According to r2SCAN, interstitial H in amorphous Sn-Zn oxide (Sn:Zn = 1:2) (remark: a learned potential made the glass; the activation energy is too high, to judge by measurements on In-Ga-Zn oxides) has a standard deviation over samples of the long-range migration barrier from the deepest site (charge +1) of 0.06 eV. At the r2SCAN level, hydrogen interstitial defect in amorphous In-Sn-Zn oxide of metal composition In:Sn:Zn = 3:1:2 (remark: a learned potential made the glass; the activation energy is too high, to judge by measurements on In-Ga-Zn oxides) shows a standard deviation over samples of the long-range migration barrier from the deepest site (charge +1) of 0.08 eV. According to HSE06, oxygen vacancy in amorphous In–Ga–Zn–O (In:Ga:Zn = 1:1:2) (remark: a learned potential made the glass; not checked against measurements) has a standard deviation over samples of the long-range migration barrier from the deepest site (charge +2) of 0.16 eV.